Simulation summary

a regular Si-N bond near the interface of Si2N2O on Si(001), 2.2 Å into the amorphous Si2N2O from interface 1, total charge 0, reaction: Si-N + H2 → Si-H + H-N; HISS (remark: one path at one site in one model; the top is that of the reactants' approach, before the bond breaks; not checked against measurements); energy at the top of the minimum-energy path relative to the unreacted neutral site and isolated H2: 1.64 eV
oxygen vacancy near the a-La2O3/a-HfO2 interface, 0.5 Å into the amorphous La2O3 from interface 1, total charge 0, reaction: the O vacancy + H2 → 2 H on its cations; HISS (remark: one path at one site in one model; the H2 is bound to the site; a doubtful saddle; no saddle lies above both ends; not checked against measurements); energy at the top of the minimum-energy path relative to the unreacted neutral site and isolated H2: 0.20 eV